According to ωB97X-D3(BJ), gaseous GeH(NH2)⁻ (doublet, anion of: amidohydridogermanium) has a q$_{Hirshfeld}$(Ge) of -0.50 e, a Hirshfeld charge on the terminal H atom bonded to the central Ge of -0.18 e, an amido ligand charge (Hirshfeld) of -0.32 e, a Hirshfeld spin population on the Ge atom of 0.86, a spin population (Hirshfeld) of the terminal hydrogen attached to the central germanium of 0.03 and a Hirshfeld spin population of the amido group of 0.10.
According to ωB97X-D3(BJ), gaseous GeMeCl2⁺ (singlet, cation of: dichloro(methyl)germanium) has a q$_{Hirshfeld}$(Ge) of 0.69 e, a Hirshfeld (stockholder) charge of the coordinated methyl group of 0.19 e and a charge on each chlorine atom by Hirshfeld partitioning of 0.06 e.
At the ωB97X-D3(BJ) level, gaseous GeEt2Cl2 (name: dichlorodiethylgermane) shows a q$_{Hirshfeld}$(Ge) of 0.42 e, a Hirshfeld charge of each ethyl fragment of -0.03 e and a charge on each chlorine atom by Hirshfeld partitioning of -0.18 e.
According to ωB97X-D3(BJ), gaseous GeCl2(NH2)⁺ (singlet, cation of: amidodichlorogermanium) has a q$_{Hirshfeld}$(Ge) of 0.71 e, a charge on each chlorine atom by Hirshfeld partitioning of 0.08 e and an amido ligand charge (Hirshfeld) of 0.14 e.
At the ωB97X-D3(BJ) level, gaseous GeOBr2⁺ (doublet, cation of: dibromooxogermanium) shows a q$_{Hirshfeld}$(Ge) of 0.67 e, a q$_{Hirshfeld}$(O) of -0.06 e, a charge on each bromine atom by Hirshfeld partitioning of 0.20 e, a Hirshfeld spin population on the Ge atom of 0.03, a Hirshfeld spin population on the O atom of 0.93 and a Hirshfeld spin density on each bromine atom of 0.02.
At the ωB97X-D3(BJ) level, gaseous GeCl3(StBu)⁺ (doublet, cation of: (tert-butanethiolato)trichlorogermane) shows a q$_{Hirshfeld}$(Ge) of 0.44 e, a charge on each chlorine atom by Hirshfeld partitioning of -0.02 e, a Hirshfeld charge on the tert-butanethiolato ligand of 0.63 e, a Hirshfeld spin population on the Ge atom of 0.03, a Hirshfeld spin density on each chlorine atom of 0.00 and a Hirshfeld spin population on the tert-butanethiolato ligand of 0.94.
According to ωB97X-D3(BJ), gaseous GeCl3(dmae) (name: trichloro(2-dimethylaminoethoxy)germane) has a q$_{Hirshfeld}$(Ge) of 0.45 e, a lowest net atomic charge on Cl from Hirshfeld population analysis of -0.21 e, a most positive stockholder (Hirshfeld) charge of any Cl atom of -0.15 e and a Hirshfeld charge on the 2-dimethylaminoethoxo ligand of 0.05 e.
According to ωB97X-D3(BJ), gaseous GeCl2(NH3) (name: amminedichlorogermanium) has a q$_{Hirshfeld}$(Ge) of 0.23 e, a charge on each chlorine atom by Hirshfeld partitioning of -0.27 e and a Hirshfeld partial charge of the ammonia ligand of 0.30 e.
According to ωB97X-D3(BJ), gaseous GeMe3(SiH3)⁺ (doublet, cation of: trimethyl(silyl)germane) has a q$_{Hirshfeld}$(Ge) of 0.48 e, a q$_{Hirshfeld}$ per Me ligand of 0.05 e, a Hirshfeld partial charge on the silyl ligand of 0.38 e, a Hirshfeld spin population on the Ge atom of 0.29, a sum of Hirshfeld atomic spin populations within each CH3 ligand of 0.06 and an integrated Hirshfeld spin density on the silyl group of 0.54.
At the ωB97X-D3(BJ) level, gaseous GeF4(PH3)⁻ (doublet, in loosely held pieces, anion of: tetrafluoro(phosphine)germanium) shows a q$_{Hirshfeld}$(Ge) of 0.35 e, a lowest net atomic charge on F from Hirshfeld population analysis of -0.35 e, a most positive stockholder (Hirshfeld) charge of any F atom of -0.30 e, a Hirshfeld spin population on the Ge atom of 0.62, a min. Hirshfeld spin on one F atom of 0.04 and a maximum Hirshfeld spin population ρ$_{s}$(F) of 0.15.
According to ωB97X-D3(BJ), gaseous GeH2Br (name: bromogermyl radical) has a q$_{Hirshfeld}$(Ge) of 0.23 e, a charge on each hydrogen atom by Hirshfeld partitioning of -0.04 e, a q$_{Hirshfeld}$(Br) of -0.15 e, a Hirshfeld spin population on the Ge atom of 0.74, a Hirshfeld spin density on each hydrogen atom of 0.07 and a Hirshfeld spin population on the Br atom of 0.12.
According to ωB97X-D3(BJ), gaseous GeMe2Br⁺ (singlet, cation of: bromodimethylgermanium) has a q$_{Hirshfeld}$(Ge) of 0.67 e, a q$_{Hirshfeld}$ per Me ligand of 0.13 e and a q$_{Hirshfeld}$(Br) of 0.08 e.
According to ωB97X-D3(BJ), gaseous GeCl3(StBu) (name: (tert-butanethiolato)trichlorogermane) has a q$_{Hirshfeld}$(Ge) of 0.38 e, a charge on each chlorine atom by Hirshfeld partitioning of -0.13 e and a Hirshfeld charge on the tert-butanethiolato ligand of 0.00 e.
According to ωB97X-D3(BJ), gaseous GeMe2Cl2⁺ (doublet, cation of: dichlorodimethylgermane) has a q$_{Hirshfeld}$(Ge) of 0.53 e, a minimum Hirshfeld partial charge on any one CH3 ligand of 0.14 e, a most positive Hirshfeld partial charge among the CH3 ligands of 0.31 e, a charge on each chlorine atom by Hirshfeld partitioning of 0.01 e, a Hirshfeld spin population on the Ge atom of 0.15 and a Hirshfeld spin population per methyl ligand (minimum value) of 0.07.
At the ωB97X-D3(BJ) level, gaseous GeEt4⁺ (doublet, cation of: tetraethylgermane) shows a q$_{Hirshfeld}$(Ge) of 0.50 e, a least positive Hirshfeld charge on one ethyl ligand of 0.06 e, a most positive Hirshfeld charge on one ethyl ligand of 0.34 e, a Hirshfeld spin population on the Ge atom of 0.17, a lowest Hirshfeld spin population on one ethyl ligand of 0.05 and a highest Hirshfeld spin population on one ethyl ligand of 0.70.
According to ωB97X-D3(BJ), gaseous GeMe3(SiCl3)⁻ (doublet, anion of: trimethyl(trichlorosilyl)germane) has a q$_{Hirshfeld}$(Ge) of 0.24 e, a q$_{Hirshfeld}$ per Me ligand of -0.15 e, a Hirshfeld charge on the trichlorosilyl ligand of -0.80 e, a Hirshfeld spin population on the Ge atom of 0.04, a sum of Hirshfeld atomic spin populations within each CH3 ligand of 0.01 and a Hirshfeld spin population on the trichlorosilyl ligand of 0.93.
At the ωB97X-D3(BJ) level, gaseous Ge(CH2Ph)Cl3⁺ (doublet, cation of: (benzyl)trichlorogermane) shows a q$_{Hirshfeld}$(Ge) of 0.45 e, a Hirshfeld charge on the benzyl ligand of 0.76 e, a lowest net atomic charge on Cl from Hirshfeld population analysis of -0.08 e, a most positive stockholder (Hirshfeld) charge of any Cl atom of -0.05 e, a Hirshfeld spin population on the Ge atom of 0.06 and a Hirshfeld spin population on the benzyl ligand of 0.89.
At the ωB97X-D3(BJ) level, gaseous GeClBr (name: bromochlorogermylene) shows a q$_{Hirshfeld}$(Ge) of 0.35 e, a q$_{Hirshfeld}$(Cl) of -0.18 e and a q$_{Hirshfeld}$(Br) of -0.17 e.
At the ωB97X-D3(BJ) level, gaseous Ge(vinyl)⁺ (singlet, cation of: vinylgermanium) shows a q$_{Hirshfeld}$(Ge) of 0.79 e and a vinyl group Hirshfeld charge of 0.21 e.
According to ωB97X-D3(BJ), gaseous Ge(hmds)⁺ (singlet, cation of: (bis(trimethylsilyl)amido)germanium) has a q$_{Hirshfeld}$(Ge) of 0.63 e and a Hirshfeld charge on the bis(trimethylsilyl)amido ligand of 0.37 e.
According to ωB97X-D3(BJ), gaseous Ge(SMe)4⁻ (doublet, anion of: tetrakis(methanethiolato)germane) has a q$_{Hirshfeld}$(Ge) of 0.14 e, a least positive Hirshfeld charge on one methanethiolato ligand of -0.32 e, a most positive Hirshfeld charge on one methanethiolato ligand of -0.26 e, a Hirshfeld spin population on the Ge atom of 0.35, a lowest Hirshfeld spin population on one methanethiolato ligand of 0.04 and a highest Hirshfeld spin population on one methanethiolato ligand of 0.28.
According to ωB97X-D3(BJ), gaseous GeMe(OMe)3 (name: trimethoxy(methyl)germane) has a q$_{Hirshfeld}$(Ge) of 0.58 e, a Hirshfeld (stockholder) charge of the coordinated methyl group of -0.02 e and a stockholder (Hirshfeld) charge per MeO ligand of -0.19 e.
At the ωB97X-D3(BJ) level, gaseous GeCl3(OSiH3) (name: trichloro(siloxy)germane) shows a q$_{Hirshfeld}$(Ge) of 0.50 e, a charge on each chlorine atom by Hirshfeld partitioning of -0.11 e and a Hirshfeld charge on the siloxo ligand of -0.19 e.
At the ωB97X-D3(BJ) level, gaseous GeCl2(NH2) (name: amidodichlorogermanium) shows a q$_{Hirshfeld}$(Ge) of 0.37 e, a charge on each chlorine atom by Hirshfeld partitioning of -0.16 e, an amido ligand charge (Hirshfeld) of -0.04 e, a Hirshfeld spin population on the Ge atom of 0.56, a Hirshfeld spin density on each chlorine atom of 0.13 and a Hirshfeld spin population of the amido group of 0.18.
At the ωB97X-D3(BJ) level, gaseous GeCl3(NSi2H6) (name: trichloro(disilylamino)germane) shows a q$_{Hirshfeld}$(Ge) of 0.48 e, a lowest net atomic charge on Cl from Hirshfeld population analysis of -0.12 e, a most positive stockholder (Hirshfeld) charge of any Cl atom of -0.10 e and a Hirshfeld charge on the disilylamido ligand of -0.15 e.
According to ωB97X-D3(BJ), gaseous Ge(NH2)3⁺ (singlet, cation of: triamidogermanium) has a q$_{Hirshfeld}$(Ge) of 0.77 e and a Hirshfeld partial charge of each amido group of 0.08 e.
According to ωB97X-D3(BJ), gaseous GeH3(NiPr2)⁺ (doublet, cation of: (diisopropylamino)germane) has a q$_{Hirshfeld}$(Ge) of 0.43 e, a Hirshfeld charge of each terminal hydrogen attached directly to the central germanium of -0.01 e, a Hirshfeld charge on the diisopropylamido ligand of 0.62 e, a Hirshfeld spin population on the Ge atom of 0.03, a Hirshfeld spin population on each terminal H atom bonded to the central Ge of 0.02 and a Hirshfeld spin population on the diisopropylamido ligand of 0.95.
At the ωB97X-D3(BJ) level, gaseous GeH2(CO)⁻ (doublet, anion of: carbonyldihydridogermanium) shows a q$_{Hirshfeld}$(Ge) of -0.28 e, a charge on each hydrogen atom by Hirshfeld partitioning of -0.15 e, a Hirshfeld (stockholder) charge of bound CO of -0.43 e, a Hirshfeld spin population on the Ge atom of 0.26, a Hirshfeld spin density on each hydrogen atom of 0.01 and a Hirshfeld ρ$_{s}$(CO ligand) of 0.72.
According to ωB97X-D3(BJ), gaseous Ge(OH)(OiPr) (name: hydroxo(isopropoxo)germanium) has a q$_{Hirshfeld}$(Ge) of 0.38 e, a Hirshfeld charge of the hydroxo ligand of -0.19 e and a net Hirshfeld charge on the OiPr ligand of -0.18 e.
According to ωB97X-D3(BJ), gaseous GeCl2(thf)⁺ (doublet, cation of: dichloro(tetrahydrofuran)germanium) has a q$_{Hirshfeld}$(Ge) of 0.52 e, a charge on each chlorine atom by Hirshfeld partitioning of -0.02 e, a Hirshfeld charge on the tetrahydrofuran ligand of 0.52 e, a Hirshfeld spin population on the Ge atom of 0.59, a Hirshfeld spin density on each chlorine atom of 0.16 and a Hirshfeld spin population on the tetrahydrofuran ligand of 0.08.
At the ωB97X-D3(BJ) level, gaseous GeCl3(NHMe)⁻ (doublet, anion of: trichloro(methylamino)germane) shows a q$_{Hirshfeld}$(Ge) of 0.26 e, a lowest net atomic charge on Cl from Hirshfeld population analysis of -0.37 e, a most positive stockholder (Hirshfeld) charge of any Cl atom of -0.29 e, a Hirshfeld charge on the methylamido ligand of -0.25 e, a Hirshfeld spin population on the Ge atom of 0.47 and a min. Hirshfeld spin on one Cl atom of 0.09.
According to ωB97X-D3(BJ), gaseous GeH3(NMe2) (name: (dimethylamino)germane) has a q$_{Hirshfeld}$(Ge) of 0.33 e, a minimum Hirshfeld atomic charge among terminal H atoms on the central Ge of -0.08 e, a maximum Hirshfeld charge q of an individual terminal H on the central Ge atom of -0.06 e and a Hirshfeld partial charge of the N(CH3)2 ligand of -0.13 e.